First-principles data

a-Si0.7Ge0.2Sr0.1O1.9 was studied in r2SCAN+rVV10 (remark: a learned potential made the glass), where its harmonic heat capacity (500 K) equals 0.793 J/(g K) and its harmonic heat capacity (600 K) equals 0.840 J/(g K).

amorphous Sb10Ge7Se83 was studied in r2SCAN+rVV10 (remark: a learned potential made the glass), where its density equals 4.478 g/cm³, its Young's modulus equals 13.931 GPa, its mean coordination equals 2.253, its mean bond length equals 2.444 Å and its formation energy equals -0.027 eV/atom.

Within r2SCAN+rVV10, a-Al0.61Nb0.39O1.89 (remark: a learned potential made the glass) is found to have a density of 3.94 g/cm³.

a-Si0.94Ge0.06Ox was studied in r2SCAN+rVV10 (remark: a learned potential made the glass; the cells have voids; this method failed its lab check; its conductivities tend to be low), where its Allen-Feldman thermal conductivity at 300 K equals 0.898 W/(m K) and its thermal diffusivity at 300 K equals 0.557 mm²/s.